Q: What does r2SCAN give for La3Ir2Cu4 (space group C2/m)?
A: The Cu 3d PDOS per atom integrated over occupied states is 9.7 and the Cu 3d-band center vs. E_F (occupied states) is -3.10 eV.